First-principles data

compound	case	functional	remark	²⁹Si HFC A_xx (principal value of smallest magnitude) [MHz]	²⁹Si principal hyperfine coupling constant (intermediate in magnitude) [MHz]	largest-magnitude principal value of the ²⁹Si hyperfine tensor [MHz]
Si	Au_Si–H_i, charge -1, spin 1/2, about C1 symmetry, nucleus: Si with 4 Si at 2.36 to 2.37 Å, 7.72 Å from the atom with the most spin	HSE06 hybrid DFT	the isotropic part lacks core polarization	-20.9	-21.6	-33.8